DFT results

At the r²SCAN+rVV10 level, As1 Eu4 Se3 [I4/mmm] shows a mean atoms-in-molecules (AIM) basin volume for Eu of 20.1 Å3, a mean atoms-in-molecules (AIM) basin volume for As of 37.4 Å3 and a mean atoms-in-molecules (AIM) basin volume for Se of 35.0 Å3.

At the r2SCAN meta-GGA level, Ca5LaZn6 [Cmmm] shows a mean atoms-in-molecules (AIM) basin volume for Ca of 15.5 Å3, a mean atoms-in-molecules (AIM) basin volume for La of 25.9 Å3 and a mean atoms-in-molecules (AIM) basin volume for Zn of 32.4 Å3.